Calculated properties

We ran DFT-PBEsol on P2Pd2Ta [P-3m1, #164] and found that its bulk modulus is 187 GPa.
We ran DFT-PBEsol on HfMn3Ti2V6 [Immm, #71] and found that its bulk modulus is 191 GPa.
When AlPd8 [I4/mmm, #139] is calculated with DFT-HSE06, the volume per atom is 14.7 Å^3/atom.
When Ge2HfO8Sn [Pmmm, #47] is calculated with DFT-HSE06, the calculated lowest direct bandgap is 3.207 eV.
We ran HLE17 on C2GeSi [P-4m2, #115] (10 GPa) and found that its calculated lowest direct bandgap is 2.521 eV.
When magnesium tetraphosphide (MgP4) [P2_1/c, #14] (2.5 GPa) is calculated with DFT-PBEsol (remark: without LO-TO splitting), the highest-frequency Γ mode without LO–TO splitting is 488 cm^-1.
When Ir2CuPt [Fm-3m] is calculated with DFT-HSE06, the volume per atom is 13.9 Å^3/atom.
We ran PBEsol+DMFT on titanium nitride (TiN) [Pm-3m, #221] and found that its calculated band gap is 0.00 eV. When TiN (rock-salt (B1), Fm-3m) is measured, the band gap is 0 eV (a metal, no gap).